First-principles data

BaPtAs2 (barium platinum arsenide) (space group Cmcm, orthorhombic), r2SCAN-relaxed structure, c < a < b by LAK + Boltzmann transport with a constant mean free path (remark: the same calculation in r2SCAN missed its lab check; so anisotropic that a polycrystal's value can lie far from the mean) → ordinary low-field Hall coefficient R_H for B ∥ a at 295 K (negative for electrons) -6.97 ×10⁻¹⁰ m³/C, ordinary R_H at 295 K (H ∥ b, low-field limit, negative if electron-like) 2.08 ×10⁻¹⁰ m³/C, initial slope dρ_H/dB of the ordinary Hall resistivity at 295 K for B ∥ c (negative if electron-like) 13.3 ×10⁻¹⁰ m³/C, direction-averaged ordinary low-field Hall coefficient R_H at 295 K (negative for electrons) 2.81 ×10⁻¹⁰ m³/C
otherwise hydrogen-saturated 2×1 silicon (001) surface, band of the bend of GeH bonded to Ge and two Si (2 modes per cell) at the reacting site after the step GeH4(g) → GeH3* + H* (at the two atoms of one dimer (bare Ge and bare Ge)), 2.4 nm² supercell by rev-vdW-DF2 (remark: the product may have lower forms) → intensity-weighted centroid of the harmonic frequencies 539 cm-1
Si–Si cleavage step involving two HF molecules in aqueous silicon etching (cluster model SiH(SiH3)2-SiH3), associative mechanism, 3 additional explicit waters, preformed etchant complex at 1 mol/L by B3LYP-D4/C-PCM (remark: this method missed its lab check) → ΔG(lower → upper point) at T = 25 °C using the barrier-determining pair from ωB97M-V 153.1 kJ mol⁻¹
chlorine substituted for nickel at the coincidence interface of NiAl(110) and oxygen-terminated alpha-quartz SiO2(0001), area per solute 1.74 nm², supercell with 15:8 surface cells, rotation angle 30°, in-plane strains in SiO2 of 2.9% and 0.8% by r2SCAN meta-GGA (remark: not checked against measurements; an idealized interface, with no sites tried inside the SiO2; the partner has distorted; the solute relaxes over 1 Å off that site) → minimum segregation energy over all sites, relative to a substitutional site in bulk NiAl (negative if bound) -5.57 eV